First-principles data

compound; space group; case; functional; remark; result; experimental value
monoclinic AlCu; P2₁/m; -; MS-PBEl; doubtful: it includes the strain energy of another functional's geometry; formation energy per atom -0.22 eV atom⁻¹; AlCu (C2/m): formation enthalpy -9.5 kcal/mol (298 K)
tetragonal V₅MoSi₂; P-4m2; Ti incorporated on the vanadium sublattice (site 1 of 2), 1 in 20; HLE17; -; D(E) averaged from about 0.4 eV below to about 0.4 eV above EF 1.197 states/eV per atom; -
orthorhombic Mn₂Fe₃Al₃; Immm; -; MACE-MPA-0 (machine-learned potential); -; V/N 11.7 Å^3/atom; -
tetragonal Mn₂CoNi₉; P4/mmm; vanadium incorporated on the Mn sublattice, 1 in 8; DFT (r2SCAN); doubtful; "unit-cell parameter a 3.521 angstrom; cell parameter along the c axis 10.63 angstrom; average distance from the dopant site to its 12 nearest neighbors 2.484 angstrom; change in average atomic volume -0.050 %"; -
trigonal In₃As₂Sb; P-3m1; neutral native Sb interstitial, 24-atom cell; DFT (r2SCAN); -; D(E) averaged from about 0.4 eV below to about 0.4 eV above EF 0.291 states/eV per atom; -
MgRhZn; -; (001) film, about 14 Å thick (on the ordered crystal's own axes), with In for the outermost Mg; WC; -; D(E) averaged from about 0.2 eV below to about 0.2 eV above EF 0.477 states/eV per atom; -
Sr2PtH6; Cmce; (110) surface, 10.2 Å film; TASK; -; computed Eg^dir 2.915 eV; -
orthorhombic FeAl₃Si₂; Pbcn; Mo incorporated on the Fe sublattice, 1 in 4; r2SCAN+rVV10; -; D(E) averaged from about 0.4 eV below to about 0.4 eV above EF 0.294 states/eV per atom; -